Calculated properties

According to r2SCAN+rVV10 shifted to the HSE06 gap, AgCl6Sn2Tl (#1) has an index of refraction at 589 nm along a principal axis tilted 37° from b of 2.13, an index of refraction at 589 nm along a principal axis tilted 53° from b of 2.16 and an index of refraction at 589 nm for light polarized 27° from the c-axis of 2.23. At the r2SCAN+U level, Al4MgNiO8 (#160) shows a distance to the convex hull of 36 meV/atom and a calculated density of 4.03 g/cc. At the r2SCAN level, As4Cu2O16Zn3 (#1) shows an elastic stiffness constant C11 of 85.9 GPa, an elastic stiffness constant C12 of 21.9 GPa, an elastic stiffness constant C13 of 39.2 GPa, an elastic stiffness constant C22 of 62.2 GPa, an elastic stiffness constant C23 of 37.9 GPa and an elastic stiffness constant C33 of 155 GPa. At the r2SCAN+rVV10 shifted to the HSE06 gap level, C6H8CdN10O2 (Fdd2) shows a photon energy at which the direct absorption coefficient reaches 1 μm⁻¹ of 5.71 eV, a calculated absorption onset energy minus bandgap of 0.04 eV, a photon energy at which the direct absorption coefficient reaches 10 μm⁻¹ of 5.75 eV, a coefficient of direct absorption for 589 nm light of 0.00 per μm and an ideal solar cell efficiency η (thickness L = 0.5 μm, direct absorption) of 0.0 %. According to r2SCAN+rVV10, CoLa2Ni (#160) has a 5d-projected electron count per La site in the occupied bands of 2.3, an occupied La 5d band centre relative to E_F of -1.70 eV, a 4f-projected electron count per La site in the occupied bands of 0.2, an occupied La 4f band centre relative to E_F of -1.58 eV, a 3d-projected electron count per Co site in the occupied bands of 7.9 and an occupied Co 3d band centre relative to E_F of -1.77 eV. According to r2SCAN, Sr2YOsO6 (P21/c) has an elastic stiffness constant C44 of 68.6 GPa, an elastic stiffness constant C55 of 61.0 GPa, an elastic stiffness constant C66 of 97.4 GPa, an elastic stiffness constant C15 of -3.5 GPa, an elastic stiffness constant C25 of 1.4 GPa and an elastic stiffness constant C35 of -0.2 GPa. At the r2SCAN level, AgGeInS4 (#82) shows an elastic stiffness constant C16 of 1.6 GPa. At the r2SCAN+U level, Ba3O9PuTi2 (#164) shows a ΔE_f of -3.39 eV atom⁻¹. According to HSE06, Na2CN2 (C2/m) has a calculated minimum direct energy gap of 4.72 eV and a calculated electronic band gap E_g with SOC included of 4.52 eV. According to r2SCAN+rVV10, C5H7N5O2S (#14) has a zz component of the S electric-field-gradient tensor in its principal axis system of -6.42 ×10²¹ V/m², a quadrupole asymmetry parameter for sulfur of 0.56, a magnitude of the S quadrupole coupling constant of 10.8 MHz and a highest ν_NQR(S) of 5.66 MHz. According to r2SCAN+rVV10, LaSe2Th (#166) has a calculated energy band gap of 0.00 eV. At the r2SCAN+rVV10 level, PuRb2SnTe4 (#10) shows a closest Pu–Te contact distance of 3.11 angstrom, a closest Sn–Te contact distance of 3.12 angstrom and a closest Rb–Te contact distance of 3.64 angstrom. According to r2SCAN+rVV10, C26H18N4 (#2) has an effective mass of holes at 6° to the b-axis of 8.6 m₀ and a m_h* (5° from a) of 9.8 m₀. According to r2SCAN+rVV10, AuBr2ClRb (#139) has a zz component of the Rb electric-field-gradient tensor in its principal axis system of -0.16 ×10²¹ V/m², a quadrupole asymmetry parameter for rubidium of 0.00, a magnitude of the Rb quadrupole coupling constant of 0.516 MHz, a highest ν_NQR(Rb) of 0.258 MHz, a zz component of the Br electric-field-gradient tensor in its principal axis system of 54.6 ×10²¹ V/m² and a quadrupole asymmetry parameter for bromine of 0.04. At the HSE06 level, CeCl6CuK (#15) shows a calculated energy band gap of 1.31 eV. According to r2SCAN, Cu2Ir2Si4Y3 (#71) has an interband ε_2 at 0.5 eV of 48, an interband ε_2 at 0.75 eV of 27, an interband ε_2 at 1 eV of 23, an interband ε_2 at 1.25 eV of 13, an interband ε_2 at 1.5 eV of 11 and an interband ε_2 at 2 eV of 14. According to r2SCAN shifted to the HSE06 gap, Cr2CsO8Pd (#147) has a RI (long-wavelength limit) of 2.29, a high-frequency relative permittivity of 5.24, a n at 589 nm of 2.71, a long-wavelength birefringence of 0.221, a Δn at 589 nm of 1.301 and a photon energy at which the direct absorption coefficient reaches 1 μm⁻¹ of 1.82 eV. According to r2SCAN, Pd4Sb2Sr (#136) has a calculated energy band gap of 0.00 eV. At the r2SCAN+U level, Na2O9SrV3 (#14) shows a T_MF of 16 K, a T_CW of -16 K, a bandwidth of the spin-wave dispersion of 8.5 meV, a maximum magnon propagation speed of 6.9 km s⁻¹ and a minimum magnon velocity v_min of 0.38 km s⁻¹. At the r2SCAN level, BiIn5 (#12) shows a σ_abs/V for a small spherical nanoparticle in water at λ = 400–700 nm of 6.1 μm²/μm³ and a σ_abs/V for a small spherical nanoparticle in water at λ = 700–1350 nm of 1.9 μm²/μm³. At the r2SCAN level, CoNiPt4 (#123) shows a V/N of 13.9 Å^3/atom. At the r2SCAN+rVV10 level, AgBaBr4Cs (#11) shows a m_e* (2° from [001]) of 0.39 m₀, an electron effective mass along b of 0.40 m₀ and an electron mass in a direction 2° away from the perpendicular to the b–c plane of 0.46 m₀. According to r2SCAN+rVV10, CaLa5Bi6 (C2/m) has an elastic stiffness constant C46 of 17.4 GPa. According to r2SCAN, NbRuRhPd (Pmmm) has a zz component of the Nb electric-field-gradient tensor in its principal axis system of -0.85 ×10²¹ V/m², a quadrupole asymmetry parameter for niobium of 0.63, a magnitude of the Nb quadrupole coupling constant of 6.60 MHz, a highest ν_NQR(Nb) of 1.06 MHz, a zz component of the Ru electric-field-gradient tensor in its principal axis system of -4.13 ×10²¹ V/m² and a quadrupole asymmetry parameter for ruthenium of 0.44.